When tetragonal BiYO2I2 (space group No. 99) ((001)-plane biaxial strain: +2%) is calculated with r2SCAN+D3(BJ), the total energy per atom referenced to zero strain is 8.118 meV/atom and the average in-plane normal stress (+ tensile, − compressive) is 2.631 GPa.

We ran GFN1-xTB (tight binding) on CV2 (space group P-3m1) (+1.8% shear strain between [0001] and [1-100]) and found that its total energy per atom referenced to zero strain is 0.510 meV/atom and its shear component of the stress tensor is 0.864 GPa.

When trigonal trigermanium tetranitride (space group No. 159) ((11-20)-plane biaxial strain: +2.4%) is calculated with DFT-LDA, the total energy per atom referenced to zero strain is 15.18 meV/atom and the average in-plane normal stress (+ tensile, − compressive) is 8.309 GPa.

When tetragonal ordered AlAs0.4Sb0.6 (space group No. 119) ((001)-plane biaxial strain: +1%) is calculated with GGA-PBEsol, the total energy per atom referenced to zero strain is 1.407 meV/atom and the average in-plane normal stress (+ tensile, − compressive) is 0.859 GPa.

When monoclinic Pb5MgSSe5 (space group No. 10) ((001)-plane biaxial strain: +4.5%) is calculated with GGA-PBEsol, the total energy per atom referenced to zero strain is 23.05 meV/atom and the average in-plane normal stress (+ tensile, − compressive) is 2.944 GPa.

When rhombohedral CaMgO2 (space group No. 166) ((0001)-plane biaxial strain: -2.4%) is calculated with GGA-PBEsol, the total energy per atom referenced to zero strain is 12.45 meV/atom and the average in-plane normal stress (+ tensile, − compressive) is -7.558 GPa.

We ran r²SCAN on orthorhombic Tl2Ba2O5 (space group No. 46) ((001)-plane biaxial strain: -2.4%) and found that its total energy per atom referenced to zero strain is 9.655 meV/atom and its average in-plane normal stress (+ tensile, − compressive) is -3.589 GPa.

We ran GGA-PBEsol on Cu2InAlS4 (space group I-42m) (-3% uniaxial strain along [001]) and found that its total energy per atom referenced to zero strain is 2.919 meV/atom and its axial stress under uniaxial loading (tensile positive) is -1.569 GPa.

We ran rVV10 on monoclinic PbCa2Br6 (space group No. 12) (+2.4% (001) biaxial strain, out-of-plane dimension fixed) and found that its total energy per atom referenced to zero strain is 4.948 meV/atom and its average in-plane normal stress (+ tensile, − compressive) is 0.919 GPa.

We ran optPBE-vdW on tetragonal TaAsO5 (space group No. 129) (uniaxial strain ∥ [110]: -3.6%) and found that its total energy per atom referenced to zero strain is 7.848 meV/atom and its axial stress under uniaxial loading (tensile positive) is -5.009 GPa.

When K2AgSb (space group Cmcm) (-1.5% uniaxial strain along [100]) is calculated with GGA-PBEsol, the total energy per atom referenced to zero strain is 0.894 meV/atom and the axial stress under uniaxial loading (tensile positive) is -0.586 GPa.

When rhombohedral Ga3In2NAs4 (space group No. 160) ((0001)-plane biaxial strain: +3%) is calculated with r2SCAN+rVV10, the total energy per atom referenced to zero strain is 18.82 meV/atom and the average in-plane normal stress (+ tensile, − compressive) is 4.350 GPa.

We ran r2SCAN+D3(BJ)-ATM on Mg2Cd3S5 (space group Imm2) (+2% biaxial strain in the (100) plane) and found that its total energy per atom referenced to zero strain is 5.648 meV/atom and its average in-plane normal stress (+ tensile, − compressive) is 1.901 GPa.

When orthorhombic InCuSSe (space group No. 24) (uniaxial strain ∥ [001]: -2.25%) is calculated with vdW-DF3-opt2, the total energy per atom referenced to zero strain is 1.513 meV/atom and the axial stress under uniaxial loading (tensile positive) is -0.828 GPa.

We ran r²SCAN on tetragonal InFrO2 (space group No. 122) (uniaxial strain ∥ [100]: +1%) and found that its total energy per atom referenced to zero strain is 0.430 meV/atom and its axial stress under uniaxial loading (tensile positive) is 0.641 GPa.

We ran GGA-PBEsol on A15 triniobium germanide (space group No. 223) (uniaxial strain ∥ [110]: +0.75%) (remark: doubtful) and found that its total energy per atom referenced to zero strain is -0.333 meV/atom.

When monoclinic Zr2HfN (space group No. 5) (uniaxial strain ∥ [100]: -1%) is calculated with MACE-MPA-0 (machine-learned potential), the total energy per atom referenced to zero strain is 0.924 meV/atom and the axial stress under uniaxial loading (tensile positive) is -1.644 GPa.

We ran r2SCAN+D3(BJ) on tellurantimony (antimony tritelluride) (sheared by +2.4% between the [11-20] and [0001] axes) and found that its total energy per atom referenced to zero strain is 1.210 meV/atom and its shear component of the stress tensor is 0.488 GPa.

We ran HSE on Sn3SiGe4 (space group Amm2) (+1% biaxial strain in the (100) plane) and found that its total energy per atom referenced to zero strain is 2.213 meV/atom and its average in-plane normal stress (+ tensile, − compressive) is 1.251 GPa.

We ran GGA-PBEsol on triclinic GePb2Si2C4Sn (space group No. 1) (uniaxial strain ∥ [001]: -1%) and found that its total energy per atom referenced to zero strain is 1.014 meV/atom and its axial stress under uniaxial loading (tensile positive) is -2.024 GPa.

When CdCN2 (space group R-3m) (+1.5% uniaxial strain along [11-20]) is calculated with BLYP, the total energy per atom referenced to zero strain is 0.646 meV/atom and the axial stress under uniaxial loading (tensile positive) is 1.023 GPa.

When rhombohedral ordered Sc0.5Ga0.5N (space group No. 166) (+2% uniaxial deformation along [0001], cell otherwise fixed) is calculated with TM, the total energy per atom referenced to zero strain is 5.164 meV/atom and the axial stress under uniaxial loading (tensile positive) is 8.152 GPa.

When wurtzite GaN (space group P63mc) (+2% biaxial strain in the (11-20) plane) is calculated with GFN1-xTB (tight binding), the total energy per atom referenced to zero strain is 6.267 meV/atom and the average in-plane normal stress (+ tensile, − compressive) is 3.767 GPa.

We ran r2SCAN+rVV10 on hexagonal InScS2 (space group No. 194) ((0001)-plane biaxial strain: -3%) and found that its total energy per atom referenced to zero strain is 15.59 meV/atom and its average in-plane normal stress (+ tensile, − compressive) is -3.805 GPa.

When beta-cristobalite SiO2 (space group I-42d) (+4.5% biaxial strain in the (110) plane, other dimensions held) is calculated with MACE-MPA-0 (machine-learned potential), the total energy per atom referenced to zero strain is 17.35 meV/atom and the average in-plane normal stress (+ tensile, − compressive) is 3.791 GPa.

We ran rigid-ion Morse (force field) on delafossite CuScO2 (space group No. 166) (uniaxial strain ∥ [0001]: -3.6%) and found that its total energy per atom referenced to zero strain is 25.93 meV/atom and its axial stress under uniaxial loading (tensile positive) is -18.17 GPa.

When rock-salt strontium monosulfide (space group No. 225) (+1.6% uniaxial deformation along [111], cell otherwise fixed) is calculated with AM05, the total energy per atom referenced to zero strain is 1.863 meV/atom and the axial stress under uniaxial loading (tensile positive) is 1.362 GPa.

When trigonal SnSi2 (space group No. 156) ((0001)-plane biaxial strain: +1.2%) is calculated with GFN1-xTB (tight binding), the total energy per atom referenced to zero strain is 2.737 meV/atom and the average in-plane normal stress (+ tensile, − compressive) is 1.416 GPa.

When LiIrSe2 (space group R-3m) (-3% biaxial strain in the (11-20) plane) is calculated with PET-OMAD-S (machine-learned potential), the total energy per atom referenced to zero strain is 11.38 meV/atom and the average in-plane normal stress (+ tensile, − compressive) is -3.555 GPa.

When zinc-blende gallium(III) antimonide (space group No. 216) ((111)-plane biaxial strain: +0.8%) is calculated with r²SCAN, the total energy per atom referenced to zero strain is 1.414 meV/atom and the average in-plane normal stress (+ tensile, − compressive) is 0.966 GPa.

We ran WC on alpha-aluminium (-3.6% uniaxial deformation along [111], cell otherwise fixed) (remark: doubtful: the k-mesh, or the interpolation on it, may be too coarse) and found that its total energy per atom referenced to zero strain is 11.88 meV/atom and its axial stress under uniaxial loading (tensile positive) is -7.277 GPa.

We ran r²SCAN on tetragonal SnPb2CaTe4 (space group No. 123) ((001)-plane biaxial strain: +1.2%) and found that its total energy per atom referenced to zero strain is 3.445 meV/atom and its average in-plane normal stress (+ tensile, − compressive) is 1.313 GPa.